Simulation summary

A nanosheet of monoclinic PdP2S6 (space group C2) (2 layers) was studied in LDA, where its hole mass (harmonic mean over directions) equals 0.680 m_e.

Within rSCAN, monoclinic InAl3P2SbAs (space group Cm) is found to have a hole mass (harmonic mean over directions) of 0.253 m_e.

cubic SnSiO4 (space group F-43m) was studied in LAK (remark: doubtful), where its hole mass (harmonic mean over directions) equals 2.527 m_e.

trigonal CsHgTlCl6 (space group P312) was studied in r2SCAN+rVV10 (remark: doubtful), where its hole mass (harmonic mean over directions) equals 4.548 m_e.